SnSiO4 [Cmmm]
functional: HSE06
calculated band gap: 4.01 eV

AgLaO2 [P63/mmc, No. 194], under 5 GPa pressure
functional: PBE
calculated smallest direct gap: 3.130 eV